crystal & system & method & remark & result \\
\hline
TiN (100), bare & reaction Ru(tmm)(CO)3 → Ru(tmm)(CO)2* + CO* (Ru(tmm)(CO)3 = tricarbonyl(trimethylenemethane)ruthenium) at a full inhibitor layer of 1,3-dimethylimidazol-2-ylidene (bound by IMe → C5H7N2* + ½ H2; 3.4 per nm²), A = 1.78 nm², P = 10 Pa & transition-state theory on r2SCAN+rVV10 & not checked against measurements; an unconfirmed saddle; its electronic state is in doubt; with estimated vibrations & Arrhenius activation energy of the surface reaction starting from the adsorbed state at 250 °C 1.01 eV; lg(A/s⁻¹) for the forward reaction of the adsorbed reactant, T = 250 °C 11.3; base-10 logarithm of the unimolecular rate constant from the adsorbed state in s⁻¹ at 250 °C 1.6; log10 of the forward rate per site in s⁻¹ at 250 °C, ignoring the reverse reaction -5.9 \\
amorphous SiO$_{2}$ surface bearing 4.1 OH groups per nm² & reaction AlH3(NMe3) → AlH3* + NMe3 (AlH3(NMe3) = trihydrido(trimethylamine)aluminium) at a full inhibitor layer of (dimethylamino)trimethylsilane (bound by SiMe3(NMe2) + H* → SiC3H9* + C2H7N; 2.8 per nm²), A = 1.45 nm², P = 10 Pa & transition-state theory on optB88-vdW//r2SCAN+rVV10 & not checked against measurements; from a constrained structure, not a true saddle; one patch of a glass that a learned potential made; the products lie above the transition state; the slab has a lower form; with estimated vibrations & Arrhenius activation energy of the surface reaction starting from the adsorbed state at 250 °C 0.51 eV; base-10 logarithm of the unimolecular rate constant from the adsorbed state in s⁻¹ at 250 °C 7.9; log10 of the reactive sticking probability at 250 °C -5.3 \\
clean Ru(0001) & reaction Al(iBu)3 → C12H26Al* + H* (by C-H scission; Al(iBu)3 = triisobutylaluminium) at a full inhibitor layer of butanethiol (bound by BuSH → C4H9S* + ½ H2; 5.7 per nm²), A = 1.57 nm², P = 10 Pa & transition-state theory on r2SCAN+rVV10 & not checked against measurements; from a constrained structure, not a true saddle; the inhibitors move aside, over an unknown barrier; with estimated vibrations & Arrhenius activation energy of the surface reaction starting from the adsorbed state at 250 °C 3.33 eV; lg(A/s⁻¹) for the forward reaction of the adsorbed reactant, T = 250 °C 13.0; base-10 logarithm of the unimolecular rate constant from the adsorbed state in s⁻¹ at 250 °C -19.1; log10 of the reactive sticking probability at 250 °C -32.9 \\
HfO$_{2}$(-111) (monoclinic, chlorinated, terminal Cl 2.3/nm², bridging Cl 6.9/nm²) & reaction Mo(CO)6 → Mo(CO)5* + CO, A = 1.31 nm², P = 10 Pa & transition-state theory on HSE06-D3(BJ)//r2SCAN+rVV10 & r2SCAN+rVV10 missed its lab check on sticking probabilities; includes the strain of a crowded layer & Arrhenius activation energy of the surface reaction starting from the adsorbed state at 250 °C 1.40 eV; base-10 logarithm of the unimolecular rate constant from the adsorbed state in s⁻¹ at 250 °C 0.5; log10 k$_{r}$ (reverse reaction, k$_{r}$ in s⁻¹) at 250 °C 6.8; log10 of the reactive sticking probability at 250 °C -11.4 \\